{"formula": "TiNb3Ta4", "sg": "P4/mmm, #123", "xc": "PBEsol", "mean density of states in a window of roughly ±0.2 eV centred on EF [states/eV per atom]": 1.588, "Hill-averaged shear modulus GH [GPa]": 46.96, "Hill Young's modulus EH [GPa]": 129.8, "elastic constant C11 [GPa]": 252.5, "elastic constant C12 [GPa]": 149.8, "elastic constant C13 [GPa]": 151.0}